DFT results

Ziman's formula (on r2SCAN's electron-phonon coupling, with PBEsol's spin-orbit correction) gives Sc3BiSb2 (space group P-3m1) (spin-orbit: if heavy) a (1/ρ)(dρ/dT) of the phonon-limited resistivity at 300 K in r2SCAN with any SOC correction of 0.368 % per K. LDA predicts that the ErHg$_3$Mg$_2$ (11-20) surface (space group P-3m1) has a work function Φ of 4.10 eV. r²SCAN gives TiTa10Nb3C7 (space group P3) a shear modulus of 145 GPa and a modulus of elasticity of 367 GPa. AMSET without the carriers' screening of phonons (r2SCAN's bands fitted to HSE06's, with spin-orbit coupling) gives Cs4CdGa12Sb6P4 (space group I-43m) (temperature: 900, bands: hse06, carriers: electrons, doping: 19) an n-type carrier mobility at 900 K computed with AMSET of 125 cm2/V·s, an electron mobility μ$_e$ at 900 K along the second-highest-mobility axis (AMSET) of 125 cm2/V·s, a relative contribution of polar optical phonons to electron scattering in the pure crystal at 900 K of 91 %, a 1/τ$_{POP}$ (electrons, pure crystal, 900 K) of 38.7 per ps, an electron drift mobility μ computed using AMSET at a carrier density of 10¹⁹ cm⁻³ and 900 K of 95 cm2/V·s and an electrical conductivity σ calculated with AMSET for 10¹⁹ cm⁻³ electron doping at 900 K of 153 S/cm. r2SCAN+D4 predicts that the MoS$_4$W (100) surface (space group Pmma) has an ionization potential (IP) of 5.61 eV. As measured, AsFeSe (P21/c) has a density of 7.24 g/cm³ (arsenopyrite type, 298 K, X-ray density). r2SCAN+rVV10 predicts that arsenopyrite-type AsFeSe has a ρ of 7.48 g/cm^3, an energy above the convex hull of competing phases of 30 meV atom⁻¹ and an E$_{coh}$ per atom of 3.80 eV atom⁻¹. HSE06 gives BeGa$_2$O$_4$ (space group I-42d) (temperature: 300) a κ$_L$,c (300 K, BTE, HSE06) of 27.20 W/(m·K). r²SCAN predicts that Al$_2$GaY (space group P4/mmm) has a shear modulus of 60 GPa and a modulus of elasticity of 143 GPa.